Computed values

Measurements on CdAu (trigonal, P31m) find a density of 14.02 g/cm³ (298 K, X-ray density, X-ray diffraction). At the r2SCAN meta-GGA level, B19 CdAu (Pmma, no. 51) shows a mass density of 13.65 g/cm³, a cohesive energy (E_coh) of 2.46 eV atom⁻¹ and a density of states at the Fermi level of 0.252 per eV per atom.

According to r2SCAN meta-GGA, Mo4SiO8 (F-43m) has a mass density of 6.41 g/cm³, a formation energy with respect to competing phases of 175 meV/atom and a cohesive energy (E_coh) of 5.82 eV atom⁻¹.

At the r2SCAN meta-GGA level, hexagonal Sn2Ag3Cu3 (P-6m2, no. 187) shows a mass density of 9.41 g/cm³, a formation energy with respect to competing phases of 112 meV/atom, a cohesive energy (E_coh) of 3.24 eV atom⁻¹ and a density of states at the Fermi level of 0.25 per eV per atom.

At the r2SCAN meta-GGA level, trigonal Sn2KSbSe6 (P-31m, no. 162) shows a mass density of 4.47 g/cm³, a formation energy with respect to competing phases of 7 meV/atom and a cohesive energy (E_coh) of 3.09 eV atom⁻¹.